We ran optB88-vdW on LaTaN2O (Fmmm) and found that its volume per atom is 13.4 Å³ per atom.
We ran DFT-r2SCAN on La2CH2 (I-4m2) and found that its volume per atom is 26.2 Å³ per atom.
When SrSnO2 (R3m) is calculated with PET-MAD-S 1.6 (machine-learned potential), the volume per atom is 18.6 Å³ per atom.
We ran DFT-PBE on Fe2Co3Au3 (Pmmm) and found that its volume per atom is 13.9 Å³ per atom.
When MnCoGe (P63/mmc) is calculated with DFT-r2SCAN (remark: doubtful), the volume per atom is 12.7 Å³ per atom.
We ran DFT-PBEsol on TlAlNP (R3m) and found that its volume per atom is 17.1 Å³ per atom.
We ran rev-vdW-DF2 on Ge2ZnO3 (P4mm) and found that its volume per atom is 14.9 Å³ per atom.
When Cd3S2Se (Cm) (-0.75% (100) biaxial strain) is calculated with MACE-MPA-0 (machine-learned potential), the volume per atom is 27.4 Å³ per atom.